DFT results

With DFT-r2SCAN, we obtain for Mg3Au2Bi (P4/mmm) a calculated density of 9.09 g/cm³, a signed distance to the hull of all other phases (positive above) of 62 meV per atom, an E_coh per atom of 2.81 eV per atom and a total DOS at the Fermi energy of 0.30 per eV per atom. Calculations on Li5Ti3Ge2O5(BO3)5 (P2_1/m, monoclinic) with the static χ⁽²⁾, static, by perturbation theory yield a static SHG d_max (parallel polarizations) of 0.00 pm/V and a static powder d_eff of 0.00 pm/V.